crystal & case & theory & remark & ν̃_harm [cm-1] \\
\hline
pristine Si(001)(2×1) & band of the Si-H stretch of SiH bonded to three Si (one mode per cell) at the reacting site after the step SnH4(g) → SnH3* + H* (at the two atoms of one dimer (bare Si and bare Si)), 2.4 nm² per periodic cell & rev-vdW-DF2 & the product may have lower forms & 2078 \\
α-cristobalite SiO$_2$(101) surface with 4.9 single silanol groups per nm² & band of the antisymmetric Si-O stretch of O bonded to two Si (one mode per cell) at the reacting site after the step O-H* + SiPh(OMe)3 → O-SiPh(OMe)2* + MeOH, 1.6 nm² per periodic cell & rev-vdW-DF2 & such values missed their lab check in r2SCAN+rVV10; the product may have lower forms & 1123 \\